Computed values

With LDA, we obtain for Sr at the Ca position in CaCu3S3 (R-3) (substituted fraction x = 1/8) (remark: doubtful: it includes the strain energy of another functional's geometry) a substitution energy of 0.15 eV.
Calculations on Ba substituting for La in La2CuO4 (Cmce) (1 in 8) with HSE06 (remark: doubtful: a missing or small moment may come from starting with too little spin, or none) yield a substitution energy of 2.76 eV.
Calculations on P at the S position (next to 1 Mg and 3 Zn) in ordered Mg0.25Zn0.75S0.5Te0.5 (Pm) (substituted fraction x = 1/8) with r2SCAN+SOC (remark: doubtful: it includes the strain energy of another functional's geometry) yield a substitution energy of 2.04 eV.
Calculations on Ge at the Au position in CuAuO2 (I4_122) (substituted fraction x = 1/8) with r2SCAN+SOC (remark: doubtful: it includes the strain energy of another functional's geometry) yield a substitution energy of -3.43 eV.
With HSE06, we obtain for Si at the Ga position in Pt2AgGa (P4/mmm) (substituted fraction x = 1/8) a substitution energy of 0.11 eV.
Calculations on In substituting for Ge in SnGeSi6 (Pmm2) (1 in 4) with r²SCAN (remark: doubtful) yield a substitution energy of 0.96 eV.
Calculations on Te at the P position in Ta4CoP (I422) (substituted fraction x = 1/4) with r2SCAN-L (remark: doubtful: it includes the strain energy of another functional's geometry) yield a substitution energy of 3.46 eV.
Calculations on Cu at the Mn position in Sc2TiMnSi2 (P-4m2) (substituted fraction x = 1/4) with SevenNet-l3i5 (machine-learned potential) yield a substitution energy of 0.16 eV.
With r²SCAN, we obtain for B at the C position (site 2 of 2) in β-diniobium carbide (P-31m) (substituted fraction x = 1/9) a substitution energy of 0.97 eV.
With PBEsol, we obtain for Sb at the Bi position (3-fold site) in LuBiO3 (Cc) (substituted fraction x = 1/8) a substitution energy of -0.19 eV.
With PBEsol, we obtain for Pt substituting for Rh in CuRh2Se4 (I41/amd) (1 in 8) a substitution energy of 0.14 eV.
With GAM, we obtain for Ni at the Pt position (site 1 of 3) in Pt3Si (C2/m) (substituted fraction x = 1/24) (remark: doubtful: it includes the strain energy of another functional's geometry) a substitution energy of 0.03 eV.